Compound & Symmetry & System & Theory & Room-temperature resistivity [micro-ohm cm] \\
\hline
BaRh2As & R-3m & - & r²SCAN & 37.9 \\
AgCu & R-3m & at the lattice parameters of PtCu & r²SCAN & 2.1 \\
TaNi6Si4 & P-6m2 & - & GGA-PBEsol & 40.8 \\
TiNbMo2 & Pm & - & r²SCAN & 18.2 \\